DFT results

Within r²SCAN + T-matrix and Boltzmann transport, a Ga_{Si} center in 4H-CSi (No. 186) (4H polytype, hexagonal (h) Si site, charge -1, no free-carrier scattering, averaged over directions) (remark: this method missed its lab check on dopants that give free carriers; the defect's scattering is probably a little low) is found to have a 300 K lattice thermal conductivity at a defect density of 1E17 cm-3 of 427 W/(m·K), a kL (300 K, defect conc. 1e18 cm⁻³) of 417 W/(m·K), a phonon thermal conductivity at 300 K and a defect density of 1 × 10¹⁹ cm⁻³ of 353 W/(m·K), a lattice thermal conductivity κL (300 K, 1e20 defects/cm³) of 214 W/(m·K) and a lattice part of the thermal conductivity at 300 K with 1 × 10²¹ defects per cm³ of 97.0 W/(m·K).